Calculations on SnGeTe₂ [R3̄m] (temperature: 300) with PET-OMAD, anharmonic (SCPH), static frequency at 300 K (on a structure that the potential relaxed and DFT didn't) yield a static frequency of the lowest Γ-point optical phonon at 300 K from SCPH with a machine-learned potential of 39 cm⁻¹.